Simulation summary

Formula  Symmetry  Method  Result
Ag₅Au₃  No. 119  GGA-PBEsol  elastic stiffness c33 164.2 GPa; elastic stiffness c44 52.36 GPa; Poisson's ratio from the Hill-averaged bulk and shear moduli 0.381; longitudinal wave speed c_L in a polycrystal 3.647 km/s; transverse sound velocity v_t of the polycrystalline aggregate 1.597 km/s; elastic Debye temperature θ_D 209.8 K
TiIr8  I4/mmm  GGA-PBEsol  elastic stiffness c33 553.6 GPa; elastic stiffness c44 257.4 GPa; Poisson's ratio from the Hill-averaged bulk and shear moduli 0.255; longitudinal wave speed c_L in a polycrystal 5.548 km/s; transverse sound velocity v_t of the polycrystalline aggregate 3.180 km/s; elastic Debye temperature θ_D 435.3 K
BaBrI  P-62m  AM05  elastic stiffness c33 39.27 GPa; elastic stiffness c44 16.35 GPa; Poisson's ratio from the Hill-averaged bulk and shear moduli 0.289; longitudinal wave speed c_L in a polycrystal 2.982 km/s; transverse sound velocity v_t of the polycrystalline aggregate 1.624 km/s; elastic Debye temperature θ_D 162.1 K
Ni₂RhSc₄  No. 166  GGA-PBEsol  elastic stiffness c33 137.3 GPa; elastic stiffness c44 58.38 GPa; Poisson's ratio from the Hill-averaged bulk and shear moduli 0.306; longitudinal wave speed c_L in a polycrystal 5.391 km/s; transverse sound velocity v_t of the polycrystalline aggregate 2.848 km/s; elastic Debye temperature θ_D 366.1 K
LaPdAg2In4  R-3m  GGA-PBEsol  elastic stiffness c33 85.92 GPa; elastic stiffness c44 24.17 GPa; Poisson's ratio from the Hill-averaged bulk and shear moduli 0.371; longitudinal wave speed c_L in a polycrystal 3.463 km/s; transverse sound velocity v_t of the polycrystalline aggregate 1.569 km/s; elastic Debye temperature θ_D 188.8 K
CIrV₂  No. 194  GGA-PBEsol  elastic stiffness c33 588.9 GPa; elastic stiffness c44 146.3 GPa; Poisson's ratio from the Hill-averaged bulk and shear moduli 0.264; longitudinal wave speed c_L in a polycrystal 6.769 km/s; transverse sound velocity v_t of the polycrystalline aggregate 3.834 km/s; elastic Debye temperature θ_D 567.4 K
Ti5TaIn4  P4/mmm  GGA-PBEsol  elastic stiffness c33 159.0 GPa; elastic stiffness c44 76.34 GPa; Poisson's ratio from the Hill-averaged bulk and shear moduli 0.318; longitudinal wave speed c_L in a polycrystal 4.712 km/s; transverse sound velocity v_t of the polycrystalline aggregate 2.434 km/s; elastic Debye temperature θ_D 307.9 K
Pd9Sn2Bi  P4/mmm  HSE  elastic stiffness c33 212.3 GPa; elastic stiffness c44 64.82 GPa; Poisson's ratio from the Hill-averaged bulk and shear moduli 0.340
ordered Ba₀.₅Sr₀.₅AgZn  No. 164  GGA-PBEsol  elastic stiffness c33 35.13 GPa; elastic stiffness c44 14.43 GPa; Poisson's ratio from the Hill-averaged bulk and shear moduli 0.355; longitudinal wave speed c_L in a polycrystal 2.993 km/s; transverse sound velocity v_t of the polycrystalline aggregate 1.417 km/s; elastic Debye temperature θ_D 160.0 K
Al₂As₄SiZn  No. 121  HSE  elastic stiffness c33 116.8 GPa; elastic stiffness c44 58.87 GPa; Poisson's ratio from the Hill-averaged bulk and shear moduli 0.249; longitudinal wave speed c_L in a polycrystal 5.726 km/s; transverse sound velocity v_t of the polycrystalline aggregate 3.309 km/s; elastic Debye temperature θ_D 388.5 K
AgCu₃Ga₄O₈  No. 166  GGA-PBEsol  elastic stiffness c33 481.8 GPa; elastic stiffness c44 27.52 GPa; highest Γ-point phonon frequency of the simulation cell 690.7 cm⁻¹; Poisson's ratio from the Hill-averaged bulk and shear moduli 0.339; longitudinal wave speed c_L in a polycrystal 6.080 km/s; transverse sound velocity v_t of the polycrystalline aggregate 3.000 km/s
Al₄Ge₂NiSc₂  No. 139  GGA-PBEsol  elastic stiffness c33 219.6 GPa; elastic stiffness c44 51.27 GPa; Poisson's ratio from the Hill-averaged bulk and shear moduli 0.251; longitudinal wave speed c_L in a polycrystal 6.441 km/s; transverse sound velocity v_t of the polycrystalline aggregate 3.715 km/s; elastic Debye temperature θ_D 480.9 K
SrCu2SiS4  I-42m  GGA-PBEsol  elastic stiffness c33 56.04 GPa; elastic stiffness c44 25.99 GPa; Poisson's ratio from the Hill-averaged bulk and shear moduli 0.351; longitudinal wave speed c_L in a polycrystal 4.857 km/s; transverse sound velocity v_t of the polycrystalline aggregate 2.325 km/s; elastic Debye temperature θ_D 290.9 K
AlBa₂PPt₆  No. 166  GGA-PBEsol  elastic stiffness c33 153.8 GPa; elastic stiffness c44 25.48 GPa; Poisson's ratio from the Hill-averaged bulk and shear moduli 0.376; longitudinal wave speed c_L in a polycrystal 3.715 km/s; transverse sound velocity v_t of the polycrystalline aggregate 1.655 km/s; elastic Debye temperature θ_D 202.6 K
BaCaZn  P4/nmm  GGA-PBEsol  elastic stiffness c33 31.38 GPa; elastic stiffness c44 12.65 GPa; Poisson's ratio from the Hill-averaged bulk and shear moduli 0.224; longitudinal wave speed c_L in a polycrystal 3.077 km/s; transverse sound velocity v_t of the polycrystalline aggregate 1.835 km/s; elastic Debye temperature θ_D 186.7 K
AlMg₂NaS₄  No. 121  GGA-PBEsol  elastic stiffness c33 40.46 GPa; elastic stiffness c44 26.53 GPa; Poisson's ratio from the Hill-averaged bulk and shear moduli 0.360; longitudinal wave speed c_L in a polycrystal 5.527 km/s; transverse sound velocity v_t of the polycrystalline aggregate 2.582 km/s; elastic Debye temperature θ_D 306.7 K